Simulation summary

(100) Co2Pd6Ni surface (space group Fmmm, No. 69), slab thickness = 5.7 Å by PBEsol => specific surface energy 2.08 J/m²
CoTeI, neutral I vacancy (V_{I}) in a sheet, pure-element reservoirs, 36-atom supercell by WC (remark: doubtful: it includes the strain energy of another functional's geometry) => E_f 2.10 eV
LiZnCl3 (space group C2/m, No. 12), isolated sheet, 2 layers thick by rVV10 => energy of cleavage 0.26 J/m²
Sc2ZnAl3 (space group P63/mmc) by r²SCAN+rVV10 => E_f -0.51 eV/atom
chalcopyrite copper aluminum disulfide, Li-for-Cu substitution (Li_{Cu}), on 1 of 10 sublattice sites by PBEsol => substitutional energy -1.74 eV
YGe2TaO8 (space group I-4m2, No. 119), neutral Ge vacancy (V_{Ge}) (site 2 of 2), supercell of 36 atoms by HSE06@PBE => computed maximum gap around the Fermi energy 2.570 eV, computed ε(lowest unoccupied) − ε(highest occupied) 1.999 eV, M_tot per cell 4 μB, maximum atom-resolved spin moment 0.448 μB
ordered In0.875Ga0.125As0.75Sb0.25 (space group Pm, No. 6), neutral Sb vacancy (V_{Sb}) (next to 4 In), pure-element reservoirs, 32-atom supercell by r²SCAN+D3(BJ) => E_f 2.37 eV
AlB2-type titanium diboride by optB88-vdW => density of states within about 0.4 eV of the Fermi energy 0.147 states/eV per atom
(11-20) LaFe surface (space group R-3m, No. 166), slab thickness = 7.9 Å by MACE-MPA-0 (machine-learned potential) => specific surface energy 1.03 J/m²
Mo2AsS2 (space group P21/m), (010) surface, 4.7 Å film by r²SCAN => computed band gap 0.00 eV
(11-20) ordered In0.75Al0.25As surface (space group P3m1, No. 156), slab thickness = 4.2 Å by PET-OMAD-S (machine-learned potential) => specific surface energy 0.48 J/m²
(110) CoCu3Al4 surface (space group P4/mmm, No. 123), slab thickness = 8.2 Å by PBEsol => net magnetization 0.03 μB per atom
MgLa2Zn4Si3 (space group P-4m2) by r²SCAN => E_f -0.46 eV/atom
(11-20) Co3AgCu3 surface (space group R3m, No. 160), slab thickness = 5.1 Å by LDA => density of states within about 0.2 eV of the Fermi energy 0.794 states/eV per atom, spin polarization near the Fermi level -56.04 %, maximum atom-resolved spin moment 1.811 μB
Ta2V (space group P4/mmm, No. 123) by HISS => density of states within about 0.4 eV of the Fermi energy 1.004 states/eV per atom
(100) Ti3Sb surface (space group I4/mcm, No. 140), slab thickness = 10.4 Å by r²SCAN => specific surface energy 1.47 J/m²